DFT results

1. the Σ99 (557)[1-10] symmetric tilt grain boundary in rock-salt MgO: DFT-PBEsol (remark: from thin grains and few k-points, so it can be tenths of an eV off; the two grains' band edges are offset, which narrows the gap) highest occupied level relative to the bulk valence band maximum 0.38 eV, lowest empty level relative to the bulk conduction band minimum -0.73 eV
2. Σ9 (111)/(-1-15)[1-10] asymmetric tilt grain boundary in diamond-cubic C: DFT-r2SCAN (remark: from thin grains and few k-points, so it can be tenths of an eV off; the two grains' band edges are offset, which narrows the gap; the boundary was relaxed in a higher electronic state) highest occupied level relative to the bulk valence band maximum -0.03 eV, lowest empty level relative to the bulk conduction band minimum -2.49 eV